Calculated properties

According to HSE06, MgAg2SiTeS3 (Cm, No. 8) (remark: doubtful: it includes the strain energy of another functional's geometry) has a formation enthalpy of -0.6 eV per atom.
At the HISS level, Cu replacing Pt in Ca3Pt6PdB2 (C2/m, No. 12) (on 1 of 18 sublattice sites) shows an electronic density of states near the Fermi level (within about 0.4 eV) of 0.173 states/eV per atom.
According to r2SCANh, ZnIn2VO6 (P1, No. 1) has a calculated widest band gap in the vicinity of the Fermi level of 2.131 eV, a calculated E_gap (HOMO-LUMO) of 2.131 eV and a maximum atom-resolved spin moment of 0.996 μ_B.
At the r²SCAN level, Se substituting for P in As5P (Aem2) (1 in 6) shows a calculated E_gap (HOMO-LUMO) of 0.000 eV.
At the PBEsol level, the (110) surface of Hf2MnRh (P4/mmm) (4.5 Å film) shows a nearest-neighbor distance averaged over all atoms of 2.549 Å, an extent of the slab's atomic coordinates along the surface normal of 2.396 Å and a minimum atomic pair distance r_min of 2.514 Å.
At the MACE-MPA-0 (machine-learned potential) level, the (100) surface plane of La2SnSe5 (Pbam, No. 55) (8.1 Å thick) shows a surface energy σ of 0.3 J m-2.
According to WC, the (100) surface plane of MgCd2Hg2Se5 (I-4m2, No. 119) (4.3 Å thick) has a calculated bandgap energy of 1.8 eV.
At the optPBE-vdW level, Sc2Ru3Co (R-3m, No. 166) shows an electronic density of states near the Fermi level (within about 0.4 eV) of 1.086 states/eV per atom, a spin polarization around the Fermi energy of -14.91 % and a maximum atom-resolved spin moment of 0.631 μ_B.
According to HSE06, the (010) surface plane of InGa4AlSb6 (Cm, No. 8) (19.6 Å thick) has a nearest-neighbor distance averaged over all atoms of 2.660 Å, an extent of the slab's atomic coordinates along the surface normal of 18.31 Å and a minimum atomic pair distance r_min of 2.605 Å.
According to PBEsol, a neutral Pd vacancy in Ti2Pt2Pd (P4/mbm) (30-atom cell, from the pure elements) has a ΔEf of 2.4 eV.
According to HSE06+D3(BJ), Nb3VS12 (P1, No. 1) has a calculated bandgap energy of 1.0 eV.
At the HSE06 level, the (11-20) surface plane of PtAgCu5Al (R3m, No. 160) (6.2 Å thick) (remark: doubtful: it includes the strain energy of another functional's geometry) shows a surface energy σ of 1.3 J m-2.